Calculations on a sheet of BiSbSeTe2 in P21/m (1 layer) with HSE06@PBE yield a valence band maximum below the vacuum level of 5.47 eV.
With DFT (PBE), we obtain for a 2D sheet of MgTiO3 (remark: doubtful: it includes the strain energy of another functional's geometry) an E_form of -2.65 eV per atom.
With DFT (PBEsol), we obtain for a neutral Pt-on-In antisite (Pt_In) in PtIn2 in Fm-3m, #225 (24-atom simulation cell, In-rich chemical potentials) a defect formation enthalpy ΔHf of 2.19 eV.
Calculations on a neutral Si-on-Cr antisite (Si_Cr) in a sheet of CrSiTe3 (30-atom supercell, referenced to the pure elements) with DFT (r2SCAN) yield a defect formation enthalpy ΔHf of 1.78 eV.